## homonuclear pair of neutral fluorine atoms in isolation, lowest electronic state found, the interaction energy over the bare nuclei's repulsion
scalar-relativistic r2SCAN results
remark: not checked against measurements
φ(r = 0.07 Å): 0.632
φ(r = 0.1 Å): 0.536
φ(r = 0.125 Å): 0.469
φ(r = 0.15 Å): 0.414
φ(r = 0.2 Å): 0.332
φ(r = 0.25 Å): 0.272

## isolated system of one neutral zinc atom and one neutral lanthanum atom, lowest electronic state found, the interaction energy over the bare nuclei's repulsion
scalar-relativistic r2SCAN results
remark: not checked against measurements
φ(r = 0.3 Å): 0.122
φ(r = 0.35 Å): 0.0957
φ(r = 0.4 Å): 0.0761
φ(r = 0.45 Å): 0.0599
φ(r = 0.5 Å): 0.0478
φ(r = 0.6 Å): 0.0319

## isolated system of one neutral xenon atom and one neutral lanthanum atom, lowest electronic state found, the interaction energy over the bare nuclei's repulsion
scalar-relativistic r2SCAN results
remark: not checked against measurements; r2SCAN's free La atom has a configuration that isn't the lowest in CCSD(T)
φ(r = 3.25 Å): 6.18e-06
φ(r = 3.5 Å): 2.68e-07
φ(r = 3.75 Å): -1.7e-06

## an isolated pair of neutral Fe and Ge atoms, lowest electronic state found, the interaction energy over the bare nuclei's repulsion
scalar-relativistic r2SCAN results
remark: not checked against measurements
φ(r = 2 Å): -0.000358